First-principles data

Task: estimate the RPBE on r2SCAN geometries result for a substitutional Y impurity at the Ta site in cubic C1 Ta1 in Fm-3m, #225 (remark: not checked against measurements).
Answer: dissolution energy of Y with elemental bulk Y and Ta as reference states 0.61 eV

Q: What does RPBE on r2SCAN geometries give for a substitutional Bi impurity at the Al site in tetragonal Al3 Nb1 in I4/mmm, #139 (most stable of the symmetry-inequivalent sites, chemical-potential limits from the pure elements or the onset of spontaneous vacancies, other compounds neglected) (remark: not checked against measurements)?
A: The heat of solution of bulk bismuth at the Nb-rich limit is 1.90 eV and the heat of solution of bulk bismuth at the Al-rich limit is 2.46 eV.

Q: What does optB86b-vdW on r2SCAN geometries give for Ta on Al's site in Mo3Al in Pm-3n (remark: not checked against measurements)?
A: The dissolution energy of Ta with elemental bulk Ta and Al as reference states is 1.32 eV.

Q: What does RPBE on r2SCAN geometries give for Rh on Mo's site in MoN in Pnma (rich limits set by the pure elements or spontaneous vacancies, ignoring other compounds) (remark: not checked against measurements; the perfect host can distort, which makes this less sure)?
A: The heat of solution of bulk rhodium at the Mo-rich limit is 2.24 eV and the heat of solution of bulk rhodium at the N-rich limit is 1.81 eV.

Task: estimate the PBEsol on rescaled r2SCAN geometries result for one N atom captured by the W monovacancy in tetragonal Si2 W1 in I4/mmm, #139 (nitrogen absorbed from gaseous N2 at a site bordered by 4 Si, counting the cost of creating the vacancy by moving one W to its elemental phase) (remark: not checked against measurements; vacancy energies converge slowly with the cell's size in this crystal).
Answer: solution energy E_sol excluding zero-point energy 3.58 eV and energy of solution corrected for zero-point vibrations using r2SCAN frequencies 3.60 eV

Task: estimate the PBEsol on r2SCAN geometries result for an interstitial Pt solute atom in hydrogenated amorphous silicon carbonitride SiCN:H (39% H) (charge state +2, EF at midgap, averaged over the lowest-energy site of each cell) (remark: not checked against measurements; the glass is a bond-switching model; the glass settled further in some cells).
Answer: solution energy relative to bulk Pt 3.44 eV and E_sol vs. isolated Pt atom -2.98 eV

Task: estimate the PBEsol on rescaled r2SCAN geometries result for one Ar atom captured by the Ru monovacancy in tetragonal O2 Ru1 in P4_2/mnm, #136 (Ar adjacent to 6 O, incl. Ru vacancy formation, μ_Ar from Ar(g), μ_Ru from pure Ru) (remark: not checked against measurements; run without spin, though r2SCAN would give the crystal moments).
Answer: solution energy E_sol excluding zero-point energy 6.45 eV and energy of solution corrected for zero-point vibrations using r2SCAN frequencies 6.50 eV

Q: What does PBEsol on r2SCAN geometries give for a substitutional Ca impurity at the Si site in hexagonal C2 Si1 Ti3 in P6_3/mmc, #194 (remark: not checked against measurements)?
A: The dissolution energy of Ca with elemental bulk Ca and Si as reference states is 2.86 eV.